DFT results

When a vacant sulfur site (Vac_S) in Ca₅SeS₄ (space group #12) (4i position, fractional coordinates 0.4, 0, 0.1) is calculated with HSE (remark: further charges may be stable), the E(2+/+) - E_VBM is 1.60 eV, the E_CBM - E(2+/+) is 1.64 eV, the E(+/0) - E_VBM is 2.61 eV and the E_CBM - E(+/0) is 0.63 eV.

When a random substitutional alloy of Al₀.₆₂₂In₀.₃₇₈As (space group #216) is calculated with r2SCAN+rVV10, the mean atomic volume is 24.6 Å3/atom.

When carbon incorporated on the antimony sublattice (C_Sb) in CuAu-ordered Ga₂SbAs (space group #115) (at the defect's most favorable μ limit) is calculated with r2SCAN+rVV10 with HSE06 band edges, the energy of defect formation with the Fermi level at the gap centre is 1.59 eV.

When an antimony antisite on the sulfur site (Sb_S) in CoSbS₃ (space group #62) (4c site at fractional coordinates (0.5, 0.25, 0.6), growth optimized for forming this defect) is calculated with r2SCAN with HSE06 band edges (remark: further charges may be stable), the formation energy E_f of the defect with charge -1 for a Fermi level at the top of the valence band is 2.47 eV.

We ran r2SCAN with HSE06 band edges on interstitial Se in Zn8TeSe7 (space group F-43m) (in the growth that favours it most) and found that its energy of defect formation with the Fermi level at the gap centre is 2.71 eV.

We ran r²SCAN on the (010) surface of ZnTi₂B₂ (space group #65) (top layer Zn, then Ti) and found that its E_vac − E_F is 4.44 eV.

When a boron–vacancy defect pair (B_Mg–Vac_Mg) in MgO is calculated with HSE (remark: at or just beyond a band edge in HSE06), the E(-/3-) - E_VBM is 6.82 eV and the E_CBM - E(-/3-) is -0.28 eV.

When a random substitutional alloy of Ag₀.₇₅Ni₂.₂₅Pt (space group #221) is calculated with r²SCAN, the mean atomic volume is 13.2 Å3/atom.